DFT results

Formula; Case; Theory; Remark; Result
TMS-capped α-cristobalite SiO₂(101) (2.4 OTMS/nm², 2.4 OH/nm²); etch step (*O)Si(CH3)3 + HF(g) + H2O(g) → *OH + H2O(g) + SiF(CH3)3(g) (HF breaking the last Si-O back bond, with H2O as the proton's relay), 1.63 nm² cell; RPBE//r2SCAN+rVV10; r2SCAN+rVV10 missed its lab check on barriers; "reaction barrier with respect to the adsorbed reactant 1.76 eV; transition-state energy relative to the separated reactants 1.27 eV; transition-state energy relative to the adsorbed products 2.78 eV"
H-terminated Ge(110) (one H per surface Ge atom); etch step (*Ge)(*GeH)2GeH + NH3(g) → (*GeH)2GeH(NH2) + *GeH (NH3 breaking the Ge-Ge back bond), 1.36 nm² cell; HSE06-D3(BJ)//r2SCAN+rVV10 with a ωB97M-V cluster correction; r2SCAN+rVV10 missed its lab check on barriers; "reaction barrier measured from the adsorbed initial state 1.56 eV; transition-state energy relative to the separated reactants 1.41 eV; backward activation energy Ea,b 0.56 eV; overall energy barrier (largest rise from any state to a later one) 1.56 eV"